Simulation summary

Formula	Space group	Case	Theory	Remark	Maximum S²σ/τ at room temperature [×10¹⁰ W/(m K² s)]	Maximum S²σ/τ at 600 K [×10¹⁰ W/(m K² s)]	Maximum S²σ/τ at 900 K [×10¹⁰ W/(m K² s)]
zirconium cobalt phosphide (ZrCoP)	Pnma	electron transport	r²SCAN + spin-orbit coupling	The undoped crystal's own electrons and holes change the coefficient by 10 μV/K or more up to 10²⁰ per cm³ at 300 K, up to 10²¹ at 600 K and up to 10²¹ at 900 K, and the second set's often at heavier doping and lower temperature too. Those values hang on the overlap, and on giving electrons and holes the same relaxation time. r2SCAN can close a real gap. HSE06 gives these bands no gap	3.3	12	14
YAG (Y₃Al₅O₁₂)	-	holes	HSE06	-	9.8	13	13